DFT results

According to PBEsol, tetragonal zirconia (-1.2% uniaxial strain along [001]) has a lowest ω_opt(Γ) (< 0 if imaginary) of 129.8 cm-1.